Compound, Space group, Theory, Remark, Result
tetragonal ordered AlSb0.5P0.5, "I-42d, tetragonal", r2SCAN meta-GGA, -, E_f -0.4 eV/atom
orthorhombic Au3Zn13, "Amm2, orthorhombic", HSEsol, doubtful, DOS near EF (about ±0.4 eV) 0.241 states/eV per atom